DFT results

NaScCdH6 (P-6) / r²SCAN / heat of formation -0.2 eV per atom
zirconium molybdate (C2/c, monoclinic), ε_[100] = -2%, uniaxial / PBEsol / energy difference ΔE with respect to the unstrained lattice 1.422 meV/atom / σ<sub>uniaxial</sub> (tensile > 0) -1.667 GPa
Rb2ZrCl2I4 (C2/m) / r²SCAN / heat of formation -1.8 eV per atom
NiSbAs (P2<sub>1</sub>/c, monoclinic) / PBEsol / K<sub>0</sub> 114 GPa